Calculated properties

compound  symmetry  case  functional  remark  result
Ta3Mo2  I4/mmm  -  PET-MAD-S 1.6 (machine-learned potential)  -  B0 175 GPa
Sc3PdAg2  P4/mmm, No. 123  neutral Sc-site vacancy (14-fold site), 24-atom cell, from the pure elements  optB88-vdW  doubtful: it includes the strain energy of another functional's geometry  E_f 1.8 eV
Mg4ZnCdO6  Pm  -  SevenNet-l3i5+D3(BJ) (machine-learned potential)  -  polycrystalline shear modulus in the Voigt-Reuss-Hill approximation 82.62 GPa; VRH Young's modulus 211.2 GPa; largest normal-mode wavenumber at the simulation cell's Brillouin-zone center 601.7 cm⁻¹; enthalpy of mixing ΔH_mix from the P2/m end members Mg2ZnO3 and Mg2CdO3 0.025 meV per atom; Poisson's ratio (Voigt–Reuss–Hill average) 0.278; polycrystalline longitudinal sound velocity 7.300 km s⁻¹
L12 VCo3(311)  -  4.2 Å film  DFT (PBEsol)  doubtful: the cells may differ in a second way, such as a distortion that only some of them made, so their differences needn't come from the stated change  net spin moment 0.5 μB/atom